Computed values

Compound; Symmetry; Method; Formation energy per atom [eV atom⁻¹]
CaN31Pm31S; I4mm; DFT-r2SCAN; -1.7
SiTiZr; P4/nmm; DFT-r2SCAN; -0.8